Computed values

When an O atom (bonded to 1 In, 1 Ga and 1 Zn at 1.88 to 2.09 Å) in amorphous InGaZnO4 (cooled at 3 K/ps) (defect-free, quenched sample 3) is calculated with DFT (r2SCAN) (remark: such values missed their lab check; a learned potential made the glass), the ¹⁷O quadrupolar coupling constant C_Q is 4.28 MHz and the EFG asymmetry parameter η is 0.52.
We ran HSE06-D3(BJ)//r2SCAN+rVV10 on the reaction O-[C5H13O2Si]* + HfCp(NMe2)3 → O-Hf(C5H5)(NMe2)2* + [C5H13O2Si]NMe2 (HfCp(NMe2)3 = (cyclopentadienyl)tris(dimethylamido)hafnium) at a full inhibitor layer of trimethoxy(propyl)silane (bound by Si(nPr)(OMe)3 + H* → SiC5H13O2* + CH4O; 2.8 per nm²) on amorphous SiO2 film surface with an areal OH density of 4.1/nm² (1.45 nm² cell) (remark: not checked against measurements; from a constrained structure, not a true saddle; one patch of a glass that a learned potential made; the slab has a lower form) and found that its saddle-point energy relative to the isolated reactants is 3.83 eV and its E_TS − E_IS, with the adsorbed state as initial state (IS) is 4.55 eV.